First-principles data

compound & space group & method & result \\
\hline
MnHf3Se8 & R-3m & r²SCAN+rVV10 & ⟨V_Bader⟩(Mn) 10.7 Å^3; ⟨V_Bader⟩(Hf) 12.9 Å^3; ⟨V_Bader⟩(Se) 31.1 Å^3 \\
HoBr2Cl & C2/m & r²SCAN+rVV10 shifted to the HSE06 gap & principal refractive index at 589 nm (axis inclined 40° to c) 1.83; b-axis refractive index at 589 nm 1.85; real part of the refractive index at 589 nm with the electric field 20° off the a axis 1.89 \\
La4Sn2O & P2_1/m & DFT (r2SCAN) & nearest-neighbour La–O distance 2.33 Å; nearest-neighbour La–Sn distance 3.21 Å \\
FeCo2Ga4 & I4/mmm & DFT (r2SCAN) & net spin moment 0.0 μ_B/atom \\
Ba4PoSe3 & Pmmm & r²SCAN shifted to the HSE06 gap+SOC & static index of refraction (electronic only) 2.29; high-frequency dielectric constant ε∞ 5.24; RI at 589 nm 2.55; long-wavelength birefringence 0.009; birefringence (λ = 589 nm) 0.034; direct absorption edge (α = 1 μm⁻¹) 2.08 eV \\
FeCuGe & P4/nmm & DFT (r2SCAN) & m(Fe) 2.55 μ_B; m(Ge) -0.08 μ_B \\
MgTi5N6 & C2/m & DFT (r2SCAN) & ⟨V_Bader⟩(Mg) 4.2 Å^3; ⟨V_Bader⟩(Ti) 7.6 Å^3; ⟨V_Bader⟩(N) 11.9 Å^3 \\
NaTlNpS3 & P2_1/m & hybrid DFT (HSE06) & theoretical direct band gap 1.85 eV \\